Computed values

Calculations on a Zn atom (bonded to 4 O; to 5 O without the defect; 3.50 Å from the defect) at an O vacancy (charge 0; the missing O was bonded to 1 In, 1 Ga and 2 Zn; nearest metals Ga at 1.5 Å, Zn at 1.7 Å, In at 2.3 Å, Zn at 2.6 Å and Zn at 3.3 Å) in amorphous InGaZnO4 with HSE06 on r²SCAN geometries (remark: such values missed their lab check; a learned potential made the glass) yield a quadrupole coupling C_Q of ⁶⁷Zn of -30.4 MHz.